At the BEEF-vdW + harmonic transition-state theory on rescaled rev-vdW-DF2 geometries and vibrations level, penetration of atomic oxygen into the silicon-terminated (10-12) surface of TaSi₂ (initial state: most stable surface site, final state: most stable subsurface site down to 2.15 Å, moving atom: the most weakly adsorbed of 10 O per cell (9.8 nm⁻²), others remain adsorbed) (remark: not checked against measurements; metastable, as a structure with one of the layer's atoms under the surface lies lower; a whole plane shifted sideways, so it may depend on the slab's size) shows a log₁₀(k/s⁻¹) at 200 °C of -10.3, a log₁₀(k/s⁻¹) at 300 °C of -6.2 and a log₁₀(k/s⁻¹) at 400 °C of -3.3.

At the r²SCAN+rVV10 + harmonic transition-state theory on rescaled rev-vdW-DF2 geometries and vibrations level, O out-diffusion at the Si/Ti-terminated C54-TiSi₂(131) surface (axes a < b < c, the most weakly bound atom of an adsorbed layer of 9.5 O atoms/nm² (7 per cell), with the others left on the surface, from its most stable site up to 2.15 Å deep to that on the surface) (remark: not checked against measurements) shows a log₁₀(k/s⁻¹) at 200 °C of 4.8, a log₁₀(k/s⁻¹) at 300 °C of 6.2 and a log₁₀(k/s⁻¹) at 400 °C of 7.3.